* wurtzite GaN [P63mc], B on Ga's site, charge +1, spin 1/2, about C3v symmetry, nucleus: N with 3 Ga at 1.93 Å, with the most spin: HSE smallest-magnitude principal value of the ¹⁴N hyperfine tensor -6.01 MHz, ¹⁴N A-tensor eigenvalue of intermediate magnitude -6.01 MHz, largest-magnitude principal component of the nitrogen-14 hyperfine interaction 106 MHz, core polarisation term of the ¹⁴N isotropic HFCC -38.1 MHz
* β-Si3N4, native N interstitial (N_i), charge -2, spin 1/2, about C1 symmetry, nucleus: N with 3 Si at 1.76 to 1.83 Å, part of the defect and with the most spin: HSE (remark: this charge is never the stable one) smallest-magnitude principal value of the ¹⁴N hyperfine tensor -11.0 MHz, ¹⁴N A-tensor eigenvalue of intermediate magnitude -11.7 MHz, largest-magnitude principal component of the nitrogen-14 hyperfine interaction 76.8 MHz, core polarisation term of the ¹⁴N isotropic HFCC -29.9 MHz